DFT results

According to r²SCAN+rVV10, Y<sub>8</sub>AsTe<sub>4</sub>Se<sub>3</sub> (space group R-3m) has a formation energy per atom of -1.81 eV atom⁻¹.
At the r²SCAN level, LaNi<sub>3</sub>Au<sub>2</sub> (space group P6/mmm) shows a Ni quadrupolar coupling magnitude of 10.1 MHz and a max. NQR freq. (Ni) of 5.33 MHz.